formula & space group & case & theory & remark & result \\
\hline
Pb₁₆MnTi₁₅O₄₈ & Fm3̄m & - & r2SCANh & the magnetic order is undecided & magnetic moment 0.04 μB per atom \\
Ca₂BiScO₆ & P2₁/c & - & r2SCAN+rVV10 & - & magnetic moment 0.00 μB per atom \\
(100) Y₃Sn₆N₁₁ surface & P4bm & - & HSE06, as a correction to r2SCAN+rVV10 & a learned potential puts a cut that couldn't be used 0.30 J/m² lower; the crystal distorts in a learned potential & ionisation energy by HSE06 at the most stable face 5.48 eV; electron affinity by HSE06 3.47 eV \\
NaBa₃TaO₆ & R3̄c & - & HSE & - & theoretical least direct gap 4.93 eV; theoretical band gap with spin-orbit coupling 4.93 eV \\
Ag₂HgGeSe₂S₂ & C2 & - & HSE06+D3 & - & volume 23.6 Å³ per atom \\
Ti2ON2 & P1 & Co on Ti's site & the study of a defect (r2SCAN, against HSE06's band edges) & - & defect's formation energy in mid-gap, under the growth that favours it 1.82 eV \\
Cd3SbO4(BO3) & Pna21 & - & r²SCAN & - & electronic permittivity by r2SCAN 3.81 \\
monoclinic BaBiO3 & C2/m & - & r²SCAN & - & magnetic moment 0.00 μB per atom \\
Mg₂Co₅B₄ & Fmmm & - & r²SCAN & - & formation energy -0.19 eV per atom \\
TaRe & Cmmm & - & r²SCAN & - & formation energy -0.26 eV per atom \\
(100) HfSnO₄ surface & Cmmm & - & r²SCAN & - & adsorption energy of H on an anion -0.74 eV \\
Ag2HgSnSeS3 & Pc & - & HSE & - & theoretical band gap 1.07 eV \\